Simulation summary

[B2GP-PLYP-D3(BJ)//ωB97X-D3(BJ)] the gas-phase dissociative electron attachment e⁻ + YH(tBu)2 → Y(tBu)2 + H⁻ (remark: not checked against measurements): thermochemical threshold energy at 0 K = 2.49 eV
[HSE06 on r2SCAN geometries] cubic GaP [F-43m, cubic], In_Ga at the P core of the 90° Shockley partial dislocation, Burgers vector 1/6⟨112⟩, line along ⟨110⟩, glide plane (111), core structure: glide set, with the double-period reconstruction, one defect per 15.4 Å of line (remark: the same calculation in r2SCAN missed its lab check in Si; the core shifts or is rebuilt, so it depends on the defects' spacing; includes the potential of a charged line, which depends on the cell): binding energy to the dislocation (positive if they attract, Fermi level 0.52 eV above the valence band) = 0.33 eV, binding energy to the dislocation (positive if they attract, Fermi level 1.48 eV above the valence band) = 1.18 eV
[DD-PBE0 on HSE06 geometries] cubic diamond (C), Hg_C, charge 0, spin 1, about C2v symmetry, nucleus: C with 4 C at 1.53 to 1.58 Å, 3.8 Å from the atom with the most spin, mean of 2 alike: isotropic ¹³C hyperfine coupling a = 6.11 MHz, axial ¹³C hyperfine coupling b (A∥ = a + 2b) = 0.57 MHz, net spin on the atom (in its Voronoi cell) = 0.010 electrons
[harmonic transition-state theory on rev-vdW-DF2] decomposition of surface-bound CH3CH2I to surface-bound C2H5 and I on Ru(0001) with 5.9 coadsorbed CH3 per nm², in-plane cell area 1.02 nm² (remark: this method missed its lab check on clean surfaces' barriers; any barrier to entering the layer is left out): log10 of the reaction probability per collision from the gas (300 °C, if the layer doesn't block it) = 0.0
[optB86b-vdW on r2SCAN geometries] cubic RuAl [Pm-3m, cubic], vacancy-assisted cadmium migration, substitutional on the Ru site, paired with a Ru vacancy, chemical potentials limited by the elemental phases or spontaneous vacancy formation, competing compounds neglected (remark: the same calculation in r2SCAN missed its lab check; an upper bound; diffusion in real samples may be far faster): activation energy of diffusion with equilibrium vacancies (Ru-rich) = 3.81 eV, activation energy of diffusion with equilibrium vacancies (Al-rich) = 2.55 eV
[LAK on r2SCAN geometries] amorphous oxide with a metal composition of In:Ga:Zn = 5:1:3, O atom (bonded to 2 In and 2 Zn; to 2 In and 1 Zn without the defect; 2.53 Å from the defect) at an O vacancy holding one H (charge -1; as H on metal; the missing O was bonded to 2 In and 2 Zn; nearest metals In at 1.7 Å, In at 2.0 Å, Zn at 2.3 Å, Zn at 2.9 Å and Ga at 3.6 Å) (remark: such values missed their lab check; a learned potential made the glass; it may ionize in a larger cell; metals trap two of the electrons, and in HSE06 such forms are almost never as stable as charge +1): quadrupole coupling C_Q of ¹⁷O = 2.41 MHz
[PBEsol] (Al, Li)-codoped rock-salt MgO (2 Al and 2 Li replacing Mg, 16 formula units), most stable configuration found, fully relaxed, P4/mmm symmetry, pseudocubic a ≤ b ≤ c (remark: the same calculation in r2SCAN+rVV10 missed its lab check): soft-mode frequency along a = 186 cm-1, soft-mode frequency along b = 211 cm-1, soft-mode frequency along c = 211 cm-1, soft-mode share of the ionic permittivity along a = 0.60, soft-mode share of the ionic permittivity along b = 0.31, soft-mode share of the ionic permittivity along c = 0.31
[r2SCAN+rVV10//rev-vdW-DF2] reaction Ni(iPr-dad)* → Ni* + iPr-dad* on Ni/Si-terminated NiSi(111), iPr-dad: 1,4-diisopropyl-1,4-diazabutadiene (remark: the same calculation in rev-vdW-DF2 missed its lab check; the saddle has no imaginary mode on a rigid slab): activation barrier from the adsorbed reactant = 0.99 eV
[rev-vdW-DF2//r2SCAN+rVV10] rearranged, initially bare β-Si3N4(0001) with 4.0 N/nm² each replaced by 3 Br, surface area of 1.50 nm² per cell (remark: a rebuilt layer, which a real surface needn't reach): shift of the vacuum level from the unmodified surface (against the potential deep in the slab) = 0.11 eV
[PBEsol on r2SCAN geometries] RuTi [Pm-3m], Re on Ru's site, rich limits set by the pure elements or spontaneous vacancies, ignoring other compounds (remark: not checked against measurements): solution energy (Ru-rich, Re from bulk Re) = 0.45 eV, solution energy (Ti-rich, Re from bulk Re) = -1.06 eV
[PBEsol at r2SCAN's lattice] CuAu-type In0.5Ga0.5As, (v_As + H_i) complex, model alloy with In and Ga in alternate (001) planes (real material mostly random), defect charge +2, C_2v local symmetry (remark: the structure may be metastable in r2SCAN): mean distance from H to 2 In neighbours (for the defect's H, 64-site cell, one k-point) = 2.008 Å
[r2SCAN on r2SCAN+rVV10 geometries] adsorbate-free β-Ga2O3(010), F atom (in F4Mo; bonded to Mo, and to Ga of the surface; F-Mo 2.15 Å, F-surface Ga 1.87 Å) of reacted MoF6 (split into F4Mo (on Ga and O) and 2 × F (on Ga)), adsorption density 0.73 nm⁻² (remark: the surface is metastable, as it has a lower form; other products may be lower): Bader charge of F (ground state) = -0.70 e, Bader charge of F (with the core hole, counting its charge) = 0.00 e, adsorbate's gain of Bader electrons with the core hole (which overstates the charge transfer) = 0.34
[r2SCAN+rVV10] unsupported (0001) film of hexagonal (P-3m1) La2O3, 6 cation layers thick, surface-doped with 1 Sc for La per 53 Å² cell (outermost cation layer), 2×2, clean, cell for indices 3.9 × 3.9 × 6.1 Å (remark: not checked against measurements; includes a lasting rearrangement of the host): mean change on doping in the bond vectors of cation layer 1 (counted from the face near the dopants) = 1.63 Å, mean change on doping in the bond vectors of cation layer 2 (counted from the face near the dopants) = 0.50 Å, mean change on doping in the bond vectors of cation layer 3 (counted from the face near the dopants) = 0.09 Å, mean change on doping in the bond vectors of cation layer 4 (counted from the face near the dopants) = 0.05 Å, mean change on doping in the bond vectors of cation layer 5 (counted from the face near the dopants) = 0.03 Å, mean change on doping in the bond vectors of cation layer 6 (counted from the face near the dopants) = 0.03 Å
[ωB97M-V/SMD//B3LYP-D4] the aqueous cleavage of the Si-O bond of Si(NH2)3-OSiH3 (a cluster model of silicon oxynitride) by F⁻ with NH4⁺, 3 further explicit waters, etchant at 1 mol/L, its parts already together, associative path (remark: this method missed its lab check; the change with temperature is unreliable; probably overstates the barrier, as another protonated group would leave first): Gibbs energy barrier at 80 °C (largest rise from the reactants or any minimum reached first, even off the path) = 69.7 kJ/mol, log10 of the Eyring rate per bond in s⁻¹ (80 °C, 1 mol/L of preassociated etchant) = 2.6
[r2SCAN+rVV10] bare m-HfO2(001) surface, surface O atom (bonded to 2 Hf, and to C of the adsorbate; level with the adsorbate-free surface's top heavy atom) beside intact adsorbed hexafluorobutadiene, adsorption density 0.95 nm⁻² (remark: the surface is metastable, as it has a lower form; at best metastable, as a reacted form is lower; a bond of the surface opens): shortest bond length O-Hf = 2.16 Å, longest bond length O-Hf = 2.25 Å, bond length O-C (to the adsorbate) = 1.33 Å
[RPBE//rev-vdW-DF2] reaction Ni(CH2CHCH2)(Cp)* → Ni(CH2CHCH)(Cp)* + H* on Si-terminated NiSi2(111) precovered with 5.2 I per nm², in-plane cell area 1.15 nm² (remark: the barrier may be too high, as the path starts above the reactants' lowest state; the barrier may be too low, as DFT didn't follow the whole path; any barrier to entering the layer is left out): energy of the transition state relative to the gas-phase reactant = 1.90 eV